Computed values

bare Cu(111) compared with AlN(0001) terminated on its top Al atoms by NH2 (three sites in four) and NH3 (one site in four), initial uptake of (cyclopentadienyl)trimethoxohafnium with no inhibitor, at 10 Pa precursor by transition-state theory on rev-vdW-DF2//r²SCAN+rVV10 (no better than guessing on published processes) (remark: this method missed its lab check on sticking probabilities; first steps on ideal surfaces, not a film's selectivity; the limits are for a further step that takes 1 s or no time; this approach missed its lab check on selectivity; uptake on AlN may be too low) → lower limit of log10 of the uptake-rate ratio Cu(111)/AlN at 350 °C 7.1